First-principles data

Compound  Space group  System  Functional  Theoretical bandgap [eV]
AlPt2Y  P63/mmc, #194  (11-20) face, t_film = 10.8 Å  DFT-r2SCAN  0.0
Sc6Ag5Sn  -  (001) film, about 7 Å thick ({110} on the underlying cubic axes), with Cu for the outermost Ag  DFT-HSE06  0.0